Au2BaGe2 (I4/mmm) was studied in r²SCAN, where its magnitude of CQ(Au) equals 16.2 MHz and its frequency of the uppermost Au NQR line equals 8.11 MHz.
MgV5O10 (P1) was studied in r²SCAN+U shifted to the HSE06 gap, where its optical absorption coefficient for vertical transitions at a wavelength of 589 nm equals 18 per μm.